Q: What does r2SCAN give for a neutral Mn vacancy in hexagonal MnV2S3 in P63/mcm (Mn-rich growth conditions)?
A: The formation enthalpy is 1.4 eV.

Task: estimate the r²SCAN+rVV10 result for a neutral Te vacancy in KAcTe2 in R-3m (Te-rich).
Answer: formation enthalpy 4.6 eV

Q: What does r2SCAN give for a neutral Ag vacancy in Na3Li4SrAg2Mg2Te8 in C2/m (Ag-rich)?
A: The formation enthalpy is 1.0 eV.

Task: estimate the r2SCAN result for a neutral O vacancy in (H3O)LiSO4 in Pna21 (O-rich).
Answer: formation enthalpy 2.9 eV